BBB(ads) → B2(ads) + B(ads) on Al-terminated γ-TiAl(110) by r2SCAN+rVV10//rev-vdW-DF2 (remark: the same calculation in rev-vdW-DF2 missed its lab check; the saddle has no imaginary mode on a rigid slab; the surface itself rearranges; the slab's lower magnetic state isn't used) -> intrinsic activation energy of the surface step, from the adsorbed reactant 1.48 eV
W grown pseudomorphically on Ag(111) by rev-vdW-DF2 (remark: the same calculation in r2SCAN+rVV10 missed its lab check on wetting) -> energy per atom to add ML 1, referenced to strain-free bulk metal (negative if wetting) 2.10 eV, layer 2 addition energy per atom, relative to the equilibrium bulk metal -0.12 eV, layer 3 addition energy per atom, relative to the equilibrium bulk metal 0.45 eV, γ(1 ML/substrate) − γ(bare substrate), with μ_metal = E_bulk 4.60 J/m2, adsorption energy per atom of the first monolayer, free-atom reference (positive = exothermic) 6.63 eV, energy per atom to bury the first monolayer beneath the top substrate layer -0.52 eV
clean strained Si(001)-(2×1), ε∥ = −1.5%, reaction Bi (second layer) + Si (top layer) → Bi (top layer) + Si (second layer) (direct exchange between the top two layers; the two bonded atoms swap places directly, with no adatom or vacancy to help), cell cross-section 2.29 nm² parallel to the surface by r2SCAN+rVV10 -> zero-point correction to the activation barrier (from an intermediate) -0.03 eV, change in zero-point energy on reaction 0.02 eV
Cl-terminated Ge(001)-(2×1), reaction H2(g) + Cl* → H* + HCl(g) (exchange with a surface group; the two bonds swap partners) at a surface Ge atom, cell cross-section 2.56 nm² parallel to the surface by transition-state theory on ωB97M-V//r2SCAN+rVV10 with a CCSD(T) cluster correction (remark: not checked against measurements) -> base-10 logarithm of the per-site rate (s⁻¹, per free site) of barrier crossing from the gas at 1 Torr and 300 °C -12.1, base-10 logarithm of the per-site rate (s⁻¹, per free site) of barrier crossing from the gas at 1 Torr and 400 °C -9.7, base-10 logarithm of the per-site rate (s⁻¹, per free site) of barrier crossing from the gas at 1 Torr and 500 °C -7.9
the gas-phase reaction TiCl3(acac) → TiCl3 + acac, acac: acetylacetonato by a collision-limit estimate on ωB97M(2)//PBE0-D3(BJ) (remark: not checked against measurements) -> log10(k∞,max/s⁻¹) at 200 °C -20.9, log10(k∞,max/s⁻¹) at 300 °C -13.6, log10(k∞,max/s⁻¹) at 400 °C -8.6
amorphous In-Ga-Zn oxide (In:Ga:Zn = 5:1:6), In atom (neighbours O at 2.06, 2.09, 2.22, 2.23 and 2.35 Å; nearest metal Zn at 3.26 Å; 2.27 Å from the defect) at an O vacancy (charge +1; the missing O was bonded to 4 In; nearest metals In at 1.7 Å, In at 2.2 Å, In at 2.3 Å, In at 2.4 Å and Zn at 3.7 Å) by HSE06 on r2SCAN geometries (remark: not checked against measurements; a learned potential made the glass; it may ionize in a larger cell; this method's Ga and In couplings were 30 to 70% too small in two measured radicals; the isotropic part lacks core polarization; this form is never the stable one in HSE06) -> ¹¹⁵In Fermi contact hyperfine coupling 251 MHz, principal value of A(¹¹⁵In) with the smallest magnitude 250 MHz, A_mid(¹¹⁵In) (hyperfine principal value of intermediate magnitude) 251 MHz, principal ¹¹⁵In hyperfine coupling constant of greatest magnitude 251 MHz
initially bare TiN(100), after adsorbing 1.4 Br per nm², 0.71 nm² cell by r2SCAN+rVV10 -> average Bader charge, before surface modification, on surface Ti atoms that receive 1 added Br 1.84 e, post-modification mean Bader charge of surface Ti bound to 1 added Br 1.93 e, initial mean bond distance to back-bonded N neighbors, intact bonds, for surface Ti that takes up 1 added Br 2.092 Å, post-modification average Ti–N back-bond distance (unbroken bonds) at surface Ti sites with 1 added Br 2.139 Å
Ir growth on Ir(211) by thermal ALD, half-cycle A: IrF6, half-cycle B: Si2H6, doses: 10 Pa for 2 s then 100 Pa for 10 s, with 5 s purges by a mean-field microkinetic model on optB88-vdW//rev-vdW-DF2 (worse than guessing on published processes) (remark: this model missed its lab check; every site acts as a step edge in the model; some by-products' volatility is assumed; self-limited growth) -> net Ir deposition per ALD cycle at 100 °C 3.4 atoms/nm², net Ir deposition per ALD cycle at 200 °C 1.7 atoms/nm²
pristine NiAl(110), O atom (bonded to C and Si) of intact adsorbed Si(OEt)4, θ = 1.08 nm⁻² by r2SCAN on r2SCAN+rVV10 geometries (remark: partly dissociated, with a bond stretched by over 18%; the hole is probably overscreened in this small cell) -> QTAIM charge of O in the presence of the core hole, including the hole's charge -0.80 e, gain in QTAIM electron population of the adsorbate due to the core hole (exaggerates the charge transfer) 0.58
intermediate of the gas-phase ligand exchange RuCp2 + Al(CH3)3 → Ru(CH3)Cp + Al(CH3)2Cp, spin multiplicity 1, containing both the breaking and the forming bonds by ωB97X-D3(BJ) -> Al-C bond distance (bond that forms during the reaction) 2.19 Å, MBO of the Al–C bond that forms in the reaction 0.69
hafnon (hafnium silicate), nitrogen replacing oxygen, charge -1, atom: O with 1 Si at 1.64 Å and 2 Hf at 2.06 to 2.30 Å, 2.5 Å from the defect by PBEsol ΔSCF on r2SCAN geometries (remark: such values missed their lab check) -> O 1s core-level binding energy shift from the defect-free crystal -0.68 eV
H out-diffusion at the Mo(110) surface, initial state: most stable subsurface site down to 2.15 Å, final state: most stable surface site, 1.8 H atoms nm⁻², tunneling excluded by rev-vdW-DF2 + harmonic transition-state theory (remark: almost no barrier, so only a formal rate) -> lg(k/s⁻¹) at 200 °C 13.0, lg(k/s⁻¹) at 300 °C 13.1, lg(k/s⁻¹) at 400 °C 13.1
aqueous cleavage of the Si-Si bond of SiH2(OH)-SiH2BH3⁻ (a cluster model of boron-doped silicon) by F⁻, explicit solvation by 3 further H2O, 1 mol dm⁻³ etchant, by an associative mechanism by ωB97M-V/SMD//B3LYP-D4 (remark: this method missed its lab check; continuum solvation is poor at so high a charge) -> gas-phase electronic contribution to the activation free energy at 25 °C 292.4 kJ/mol, solvation contribution to the Gibbs free energy of activation (implicit solvent, 25 °C) -227.6 kJ/mol, ΔZPE term of the free-energy barrier ΔG‡ at 25 °C 0.6 kJ/mol, ΔH‡_thermal (25 °C, excl. ZPE) -5.7 kJ/mol, entropy correction (-TΔS) to the Gibbs activation energy at 25 °C 66.4 kJ/mol
β-Si3N4(0001) with 6.0 NH2 and 6.0 NH per nm², F atom (in F5Mo; bonded to Mo; 2.1 Å above the adsorbate-free surface's top heavy atom; one of 4 alike) of reacted MoF6 (split into F5H2MoN (with NH2 from the slab, with no bond to the surface) and F (on Si)), coverage 0.67 per nm² by r2SCAN+rVV10 (remark: other products may be lower) -> length of the F–Mo bond 1.87 Å
non-crystalline In–Ga–Zn oxide with [In]:[Ga]:[Zn] = 5:1:3, O atom (bonded to 3 In and 1 Zn; 3.21 Å from the defect) at an O vacancy holding two H (charge 0; as two H on metals; the missing O was bonded to 2 In and 1 Zn; nearest metals In at 2.1 Å, In at 2.1 Å, Zn at 2.2 Å, In at 3.2 Å and Zn at 3.2 Å) by LAK on r2SCAN geometries (remark: such values missed their lab check; a learned potential made the glass) -> NQCC C_Q for ¹⁷O 3.07 MHz
underdense amorphous InGaZnO4 of density 5.24 g/cm³, O atom (bonded to 2 Ga and 1 Zn at 1.80 to 1.95 Å), quenched sample no. 2, free of defects by r2SCAN with semicore states (remark: such values missed their lab check; a learned potential made the glass) -> NQCC C_Q for ¹⁷O 5.00 MHz